Within r2SCAN meta-GGA, triclinic Cs5InTa6F36 (space group P1) is found to have a density of 4.93 g/cm³, an energy above competing phases of 1 meV/atom and a cohesive energy of 5.24 eV/atom. monoclinic CsCu3Co4Ge2O12 (space group C2/m) was studied in r2SCAN+U, where its density equals 5.53 g/cm³ and its energy above competing phases equals 6 meV/atom.